Simulation summary

[r2SCAN+rVV10] Hf5ZnB8 (space group Pmmm): interfacial adhesion work W_adh with Cu(111) at the r²SCAN+rVV10 level = 3.43 J/m^2, adhesion-to-cohesion ratio for contact with copper (111) at the r²SCAN-rVV10 level = 0.92
[r2SCAN+rVV10] Ta6Pt8Be15 (space group No. 225), partner: Cu(111): interfacial adhesion work W_adh with Cu(111) at the r²SCAN+rVV10 level = 3.68 J/m^2
[r2SCAN+rVV10] Ti2Ge (space group No. 140), partner: Cu(111): interfacial adhesion work W_adh with Cu(111) at the r²SCAN+rVV10 level = 3.09 J/m^2, adhesion-to-cohesion ratio for contact with copper (111) at the r²SCAN-rVV10 level = 0.83, interface energy with Cu(111) (r2SCAN+rVV10) = 0.97 J/m^2
[r2SCAN+rVV10] Ta3CN2 (space group No. 189), partner: Cu(111): interfacial adhesion work W_adh with Cu(111) at the r²SCAN+rVV10 level = 2.91 J/m^2, adhesion-to-cohesion ratio for contact with copper (111) at the r²SCAN-rVV10 level = 0.78, interface energy with Cu(111) (r2SCAN+rVV10) = 2.21 J/m^2